First-principles data

short-circuited Mo(110)/wurtzite Al₀.₆₇Sc₀.₃₃N(0001)/Mo(110) capacitor, 8 cation planes thick, ordered alloy with zigzag chains of the rarer cation, bcc Mo strained to fit the film, single domain, with Mg in place of all the outermost cations at its top interface, polarized toward the top interface, at the interface that the polarization points away from; r²SCAN+rVV10 (remark: not checked against measurements; an interface reacted); areal density of N(film)–Mo(electrode) contacts 19.3 per nm²; minimum d(N–Mo) across the interface (film N, electrode Mo) 2.07 Å; mean separation of film N and electrode Mo atoms in contact across the interface 2.33 Å; areal density of Al(film)–Mo(electrode) contacts 13.3 per nm²; minimum d(Al–Mo) across the interface (film Al, electrode Mo) 2.66 Å; mean separation of film Al and electrode Mo atoms in contact across the interface 2.92 Å